(110)-oriented BaBi3 surface in #221, half a layer of Bi termination above BaBi by r2SCAN+rVV10 → perpendicular relaxation of the outermost bismuth atoms away from the slab's central plane -0.50 Å
Y3NiIr2In3 in #189, dilute limit of Al doping by r2SCAN meta-GGA (remark: it replaces In; with a chemical potential of -0.73 eV for the replaced atom) → dissolution energy from the elemental solute -0.95 eV
(101)-oriented LaRhS3 surface in #62, S termination above La, from the bulk band edges by r2SCAN meta-GGA → ionization energy 5.3 eV
(10-11)-oriented Ba3Ru2IrO9 surface in #166, half a layer of BaO termination above Ba by r2SCAN meta-GGA → specific surface energy 0.8 J/m2
hexagonal gallium(III) sulfide, tin-for-gallium substitution (SnGa), 6a site at (0.01, 0.33, 0) by DD-RSH-CAM (remark: further charges may be stable) → (+/−) level relative to the valence band maximum 2.20 eV, (+/−) level's depth below the conduction band minimum 1.31 eV
(110)-oriented Sr3CuIrO6 surface in #15, Cu termination above O, from the bulk band edges by r2SCAN meta-GGA → electron affinity (EA) 3.5 eV
CuAu-I GaAlAs2, arsenic-on-gallium antisite (AsGa) by r2SCAN with HSE06 band edges → emission FWHM at room temperature for electron capture in charge state +1 0.23 eV
(001)-oriented Hf7ZrO16 surface in #2, 2 O termination above HfZr, from the bulk band edges by HSE06 hybrid DFT → ionization energy 7.6 eV
(010)-oriented ZrTi surface in #38, Zr termination above Zr and 2 Ti by r2SCAN meta-GGA → perpendicular relaxation of the outermost zirconium atoms away from the slab's central plane -0.02 Å
GeSi2As3 in #12, carbon-for-arsenic substitution (CAs), Wyckoff position 4i (0.33, 0, 0.33), at the chemical potential limit that most favours the defect by r2SCAN+rVV10 with HSE06 band edges → charge-state 0 formation energy (EF at the VB maximum) 2.37 eV, charge-state -1 formation energy (EF at the VB maximum) 2.63 eV
VO (vanadium monoxide) in #59, (121) face, VO termination above VO by r2SCAN+U → computed E_gap at the surface 0.62 eV
Cd2Si2AsP3 in #5, carbon-for-arsenic substitution (CAs), at the allowed chemical potentials that minimize its formation energy by r2SCAN with HSE06 band edges → charge-state +1 formation energy (EF at the VB maximum) 3.51 eV, charge-state 0 formation energy (EF at the VB maximum) 3.01 eV, charge-state -1 formation energy (EF at the VB maximum) 3.04 eV